Formula	Symmetry	Case	Functional	Remark	Result
TeS2	R-3m	-1% biaxial strain in the (0001) plane	DD-PBE0	-	calculated smallest direct gap 0.963 eV
Al3BN4	P-43m	+1% biaxial strain in the (110) plane, other dimensions held	PBEsol	-	static dielectric constant 10.2
InCr4	I4/m	-	HSE06	-	density of states within about 0.2 eV of the Fermi level 0.434 states/eV per atom; shear modulus (Hill average) 123.1 GPa; Young's modulus (Hill average) 308.8 GPa; elastic constant C11 351.9 GPa; elastic constant C12 134.8 GPa; elastic constant C13 121.3 GPa
SnGa2Zn2	P-3m1	on the lattice of Au2Ga2Sn	r²SCAN	-	density of states within about 0.2 eV of the Fermi level 0.393 states/eV per atom; Drude plasma energy (mean over directions) 9.130 eV; Drude plasma energy (in the basal plane) 8.420 eV; Drude plasma energy (along c) 10.40 eV; resistivity times mean free path, ρλ (mean over directions) 8.028 10⁻¹⁶ Ω m²; resistivity times mean free path, ρλ (in the basal plane) 9.380 10⁻¹⁶ Ω m²
GaAlN2	P-4m2	-	HSE06	-	calculated band gap 4.08 eV
HgLaAsO	P4/nmm	-	DD-RSH-CAM	-	calculated smallest direct gap 0.997 eV
Hf3FeMn2Sb6	P-31m	-	LAK	doubtful: it includes the strain energy of another functional's geometry	energy of mixing from MnHfSb2 and FeHfSb2 in the P-3m1 structure -40.56 meV/atom
Ti4CO	P2/m	on the lattice of Zr4CO	HSE06	without LO-TO splitting	highest zone-center phonon 587 cm⁻¹
ordered Y3Sn0.5Si0.5C	Fm-3m	-	WC	-	density of states within about 0.2 eV of the Fermi level 0.404 states/eV per atom
Pd6VTiSc4	C2/m	-	LDA	-	magnetic moment 0.25 μB per atom
NbAl3	P4/mmm	-	WC	-	density of states within about 0.2 eV of the Fermi level 0.448 states/eV per atom; mean Fermi velocity 5.664 10⁵ m/s
MoTiS4	R3m	-2.4% uniaxial strain along [1-100]	rev-vdW-DF2	-	density of states within about 0.2 eV of the Fermi level 0.258 states/eV per atom